r2SCAN gives β-aluminium titanate a first-step gravimetric water uptake from ice, relative to the starting solid of 9.9 %.
r2SCAN gives Ce3Be3Al2O12 (Ia-3d) a first-step gravimetric water uptake from ice, relative to the starting solid of 2.6 %.
r2SCAN predicts that Be$_{2}$AlNbO$_{6}$ (R-3, No. 148) has a first-step gravimetric water uptake from ice, relative to the starting solid of 15.4 %.
r2SCAN gives BeAl$_{2}$SiO$_{6}$ (Pnma, No. 62) a first-step gravimetric water uptake from ice, relative to the starting solid of 4.8 %.
r2SCAN gives BaLaAlSiO$_{6}$ (F-43m, No. 216) a first-step gravimetric water uptake from ice, relative to the starting solid of 7.0 %.
r2SCAN predicts that Cr$_{2}$SiO$_{5}$ (P-1, No. 2) has a first-step gravimetric water uptake from ice, relative to the starting solid of 8.5 %.